DFT results

Task: estimate the HSE06 result for intermetallic Ta8Ni3Pt [I4/m] (remark: doubtful: it includes the strain energy of another functional's geometry).
Answer: E_form -0.30 eV atom⁻¹